Calculated properties

HSE run on CoZrScGe2 (C2/m) finished: E_f = -0.7 eV atom⁻¹
GGA-PBEsol run on AlIn2N2P (C2) (remark: doubtful: it relaxed to a cell whose proportions differ from the given one's by over 8%) finished: theoretical energy band gap = 0.0 eV
GAM run on PtNi, (001) slab, t ≈ 8 Å, outermost Ni atoms replaced with Ru finished: theoretical energy band gap = 0.0 eV
PBEsol+D3 run on rhombohedral GaLaO3 (R-3c), neutral Vac_La, 30-atom supercell, elemental reference states (remark: doubtful: it includes the strain energy of another functional's geometry) finished: ΔEf = 13.7 eV